Simulation summary

[r²SCAN] Zr₁₅VO₃₂ in P1, triclinic (remark: the magnetic order is undecided): net magnetic moment = 0.0 μB per atom
[r2SCAN+rVV10] Ba₆Zn₇F₂₆ in C2/m, monoclinic: net magnetic moment = 0.0 μB per atom
[r²SCAN] DyPt4P3 in P4/mmm (remark: 4f moments left out): net magnetic moment = 0.0 μB per atom
[HSE06] Sr8AgCu15O16 in C2/m: net magnetic moment = 0.0 μB per atom
[r2SCAN+rVV10] SbAs₃Te₆ in Cm, monoclinic: net magnetic moment = 0.0 μB per atom
[r2SCAN+rVV10] PdMo7Se16 in P1: net magnetic moment = 0.0 μB per atom
[r²SCAN] Hf₅C₄N in Immm, orthorhombic: net magnetic moment = 0.0 μB per atom
[r²SCAN] HfTi3Si2 in Fmm2: net magnetic moment = 0.0 μB per atom
[r²SCAN] MnFe₃Ni₆ in P2₁/m, monoclinic: net magnetic moment = 1.7 μB per atom
[r²SCAN] Li₃UO₄ in I4/mmm, tetragonal: net magnetic moment = 0.0 μB per atom
[HSE06] Li₂Cd₂W₂O₉ in P3̄c1, trigonal: net magnetic moment = 0.0 μB per atom
[r²SCAN] Sc₆MnSb₂ in P6̄2m, hexagonal: net magnetic moment = 0.1 μB per atom